[r2SCAN] near-interfacial V_O defect with one S atom added, a-SiO2 on a-InGaZnO4, 1.3 Å from interface 1 on the amorphous InGaZnO4 side (remark: one site in one model; shallow levels aren't counted; includes a wider rearrangement of the stack): stable charge with the Fermi level at the VBM of amorphous InGaZnO4 = 4 e, stable charge with the Fermi level at the CBM of amorphous InGaZnO4 = 0.00 e
[r2SCAN] near-interfacial V_O defect with one N atom added, a-Al2O3 on a-InGaZnO4, 1.5 Å from interface 1 on the amorphous InGaZnO4 side (remark: one site in one model; shallow levels aren't counted; the passivant doesn't stay bonded at the defect; the defect moves or rebonds away from this site; includes a wider rearrangement of the stack; its depth differs with its charge): stable charge with the Fermi level at the VBM of amorphous InGaZnO4 = 4 e, stable charge with the Fermi level at the CBM of amorphous InGaZnO4 = -1 e